{"formula": "triclinic La2B4O9", "sg": "No. 2", "xc": "HSE06", "formation energy from the elements [eV/atom]": -3.0}
{"formula": "tetragonal RbAg2AsS4", "sg": "No. 121", "xc": "r²SCAN+rVV10", "formation energy from the elements [eV/atom]": -0.5}
{"formula": "cubic RuGa12", "sg": "No. 229", "xc": "r2SCAN", "formation energy from the elements [eV/atom]": -0.1}
{"formula": "tetragonal CeAg2Si2", "sg": "No. 139", "xc": "r2SCAN", "formation energy from the elements [eV/atom]": -0.5}